| Formula | Space group | Case | Functional | Remark | M_tot(with vacancy) − M_tot(pristine) [μ_B] |
|---|---|---|---|---|---|
| Pt3TiSc2 | Immm | neutral Pt-site vacancy | r²SCAN | - | 0.00 |
| NdNiO3 | Pnma | neutral O vacancy | r²SCAN | 4f moments left out | 2 |
| Ho4Ge3Si | Pmm2 | neutral Si vacancy | r²SCAN | 4f moments left out | 0.00 |
| ternary skutterudite Rh2Ge3S3 | - | neutral Rh-site vacancy | r²SCAN | unsure | 0.00 |
| Li3AsO4 | Pmn21 | neutral O vacancy | r²SCAN | - | 0.00 |
| BiMg2N | R-3m | neutral N-site vacancy | r²SCAN | - | 0.00 |
| hexagonal Bi2Ge2Te5 | P-3m1 | neutral Te-site vacancy | r2SCAN+rVV10 | - | 0.00 |
| HfBa2O4 | I4/mmm | neutral O-site vacancy | PBE0 | - | 0.00 |
| spinel Fe2MnO4 | - | neutral O-site vacancy | r2SCAN+U | - | -2 |
| Bi12YO20 | I23 | neutral O-site vacancy | r²SCAN | - | 0.00 |
| Zr5O2N | C2/c | neutral N-site vacancy | r²SCAN | - | 0.00 |
| Nb5C4 | I4/m | neutral C-site vacancy | r²SCAN | - | 0.00 |
| GaInZnO4 | C2/m | neutral O-site vacancy | r²SCAN | - | 0.00 |
| L12 SnPt3 | Pm-3m | neutral Sn-site vacancy | r²SCAN | - | 0.00 |
| orthorhombic BiSbSe3 | - | neutral Sb-site vacancy | r2SCAN+rVV10 | - | 1 |
| Tb6HgSe4 | C2/m | neutral Se vacancy | r2SCAN+rVV10 | 4f moments left out | 0.00 |